First-principles data

Compound, Symmetry, System, Theory, Remark, Result
L12 YPd3, Pm-3m, r2SCAN structure, HSE06, -, ρ₀λ product (constant mean free path approximation) 16.7 ×10⁻¹⁶ Ω m²
gas-phase dissociative ionization e⁻ + WF5(OEt) → WF4(OEt) + F⁺ + 2 e⁻, -, -, PBE0-D3(BJ)//ωB97X-D3(BJ), not checked against measurements, thermochemical threshold at 0 K 22.35 eV
gas-phase reaction e + NiHBr → NiH + Br⁺ + 2e, -, -, B2GP-PLYP-D3(BJ)//ωB97X-D3(BJ), not checked against measurements; spin-contaminated, thermochemical threshold at 0 K 14.89 eV
planar-constrained layered hexagonal phase of Al0.67Sc0.33N with 2.08% of the cations replaced by Mg and 2.08% of the anions by O, -, "zero pressure, one Al31Sc16MgN47O SQS", LDA, not checked against measurements, energy above the wurtzite phase 27.7 meV per formula unit
additional ruthenium atom in the amorphous In2O3 matrix, -, "net charge 0, mean of per-cell minimum-energy sites", r²SCAN, this method missed its lab check; a learned potential made the glass; charge or spin leaves the guest in some cells, nearest-neighbor distance of Ru 2.06 Å
"acetic acid adsorbed on Si(100)-(2×1), with one NH2 and one H on each dimer, and every NH2 on the same side of the row", -, "adsorbed as the whole molecule, 0.85 per square nanometre", r2SCAN+rVV10, "not checked against measurements; at best metastable, as a reacted form is lower in r2SCAN+rVV10", E_ad (negative values indicate attraction to the surface) -0.75 eV
amorphous Al2O3 with 7.2 OH per nm², -, "reaction RuCp2 → Ru(C5H5)* + C5H5* (RuCp2 = bis(cyclopentadienyl)ruthenium), 1.11 nm² cell, gas at 10 Pa", transition-state theory on ωB97M-V//r2SCAN+rVV10, r2SCAN+rVV10 missed its lab check on sticking probabilities; a higher saddle may lie on the way; one patch of a glass that a learned potential made; the saddle covers only part of the step; the saddle may be that of another motion; the slab has a lower form; with estimated vibrations, "lg(k/s⁻¹) for the reaction starting from the adsorbed state, 250 °C -21.7"
a-InGaZnO (In:Ga:Zn = 5:1:6), -, "O atom (bonded to 2 In and 2 Zn; 3.56 Å from the defect) at an O vacancy holding one H (charge +1; as H on metal; the missing O was bonded to 2 In and 2 Zn; nearest metals Zn at 2.0 Å, In at 2.3 Å, Zn at 2.4 Å, In at 2.5 Å and Zn at 2.9 Å)", HSE06 on r2SCAN geometries, such values missed their lab check; a learned potential made the glass, nuclear quadrupole coupling constant C_Q of ¹⁷O 3.87 MHz